Formula	Space group	Theory	Result
CsK3NaH5	Cm, no. 8	DFT-PBEsol	mean clamped-ion dielectric constant 3.067; zero-frequency electronic refractive index (directional average) 1.751
TiMoNiAl	F-43m	hybrid DFT (HSE06)	volume per atom 13.9 Å³/atom